PBEsol gives a silicon-site vacancy in orthorhombic scandium monosilicide (space group No. 63) (remark: the same calculation in r2SCAN missed its lab check on diffusion in compounds; a lower path may exist) a migration energy along a of 3.98 eV, a sum of defect formation energy and migration barrier along a, stoichiometric crystal at 300 °C of 6.25 eV, an E<sub>m</sub> along b of 4.08 eV and an activation energy Q for diffusion ∥ b, defect formation energy plus migration barrier, stoichiometric compound at 300 °C of 6.35 eV.
r2SCAN predicts that migration of the cobalt interstitial in tetragonal titanium tantalum nitride (TiTaN<sub>2</sub>) (space group No. 141) (ordered alloy) (remark: not checked against measurements) has an activation energy for migration in the [010] direction of 0.78 eV, a migration energy for three-dimensional diffusion of 0.86 eV and a dissolution energy of Co at the rate-limiting saddle point (reference: bulk cobalt) of 6.28 eV.